We ran r²SCAN on cubic Ca3VO4 (Pm-3m) and found that its net magnetic moment is 0.00 μB per atom.

We ran PBEsol+SOC on tetragonal Mn2AsCl (P4mm) and found that its net magnetic moment is 0.00 μB per atom.

We ran PW91 on tetragonal CrFeNiCu (P4mm) and found that its net magnetic moment is 0.75 μB per atom.

When La2NiTiO6 (Fm-3m) is calculated with GGA-PBEsol, the net magnetic moment is 0.20 μB per atom.